LaOsGe3 (I4mm), (100) surface, 8.8 Å film
functional: r²SCAN
remark: doubtful
density of states within about 0.2 eV of the Fermi level: 0.473 states/eV per atom

Ru2Ni3Al5 (Cmmm), (100) surface, 8.1 Å film
functional: HSE
density of states within about 0.2 eV of the Fermi level: 0.369 states/eV per atom

Hf₂ZnC (P6₃/mmc, #194)
functional: HSE
density of states within about 0.2 eV of the Fermi level: 0.375 states/eV per atom

PdNi(001) surface (C2/m, #12), 4.3 Å film
functional: WC
density of states within about 0.2 eV of the Fermi level: 1.659 states/eV per atom
spin polarisation near the Fermi level: -74.59 %
largest spin moment on one atom: 0.827 μB

HfTaS2Se2 (P2/m), sheet, 2 layers
functional: rev-vdW-DF2
density of states within about 0.2 eV of the Fermi level: 0.360 states/eV per atom

SrCaGa₂(110) surface (Amm2, #38), 9.1 Å film
functional: HSE
density of states within about 0.2 eV of the Fermi level: 0.455 states/eV per atom

Hf₂Ti₂N₃(001) surface (C2/m, #12), 5.1 Å film
functional: optB88-vdW
density of states within about 0.2 eV of the Fermi level: 0.914 states/eV per atom

LaNb₂Al₄(100) surface (I4/mmm, #139), 10.5 Å film
functional: r²SCAN
density of states within about 0.2 eV of the Fermi level: 0.663 states/eV per atom